Simulation summary

According to r²SCAN, crystalline germanium (Fd-3m) with 6.8×10²⁰ cm⁻³ of manganese impurities occupying 1.56% of the lattice sites (periodic array of neutral dopants, at the undoped r2SCAN lattice) (remark: not checked against measurements) has a computed change in Eg due only to the lattice strain from the dopants of -0.005 eV.